PBE+D3(BJ) gives the (11-20) surface of Al2PSb (P3m1) (6.1 Å film) (remark: doubtful: it includes the strain energy of another functional's geometry) a surface energy of 0.75 J m⁻².
SevenNet-l3i5 (machine-learned potential) gives a (100)-oriented surface of MnGaGe (P4/nmm, No. 129) (5.9 Å film) a surface energy of 0.78 J m⁻².